We ran PBEsol ΔSCF on r2SCAN+rVV10 geometries on a surface O atom (bonded to 2 Hf, and to Si of the adsorbate; level with the adsorbate-free surface's top heavy atom) beside intact adsorbed SiCl4 on clean monoclinic HfO2(-111) slab (coverage 0.76 per nm²) (remark: its lab check passed, but had no case like this; at best metastable, as a reacted form is lower) and found that its core-level O 1s binding energy (from the vacuum level of the adsorbate-free surface, calibrated to one measured line) is 535.99 eV and its core-level O 1s binding-energy shift (relative to the substrate's own line) is 0.34 eV.
When an O atom (in O2; bonded to O, and to Si of the surface) of reacted O2 (turned into CH3O2 (with CH3 from the slab, on Si)) on CH3-terminated amorphous SiO2 (4.1 Si-CH3 nm⁻²) (coverage 0.69 per nm²) is calculated with HSE06 ΔSCF on r2SCAN+rVV10 geometries (remark: its lab check passed, but had no case like this; one small patch, and a learned potential made the glass; other products may be lower), the core-level O 1s binding energy (from the vacuum level of the adsorbate-free surface, calibrated to one measured line) is 538.37 eV and the core-level O 1s binding-energy shift (relative to the substrate's own line) is 1.09 eV.
We ran HSE06 ΔSCF on r2SCAN+rVV10 geometries on a surface O atom (bonded to 3 Al, and to Zr of the adsorbate; 0.1 Å below the adsorbate-free surface's top heavy atom; one of 3 alike) beside intact adsorbed Zr(NMe2)4 on clean α-Al2O3(0001) (coverage 0.73 per nm²) (remark: its lab check passed, but had no case like this) and found that its core-level O 1s binding energy (from the vacuum level of the adsorbate-free surface, calibrated to one measured line) is 535.64 eV and its core-level O 1s binding-energy shift (relative to the substrate's own line) is 0.40 eV.